DFT results

Compound	Space group	System	Theory	Shear modulus (VRH average) [GPa]	Aggregate Young's modulus Y (VRH) [GPa]	Elastic stiffness coefficient c11 [GPa]	Elastic stiffness coefficient c12 [GPa]	Elastic stiffness coefficient c13 [GPa]	Elastic stiffness coefficient c33 [GPa]
ZrNbB4	P6/mmm	on the lattice of TiNbB4	PET-OMAD-S (machine-learned potential)	260.8	621.6	678.8	116.8	230.7	513.5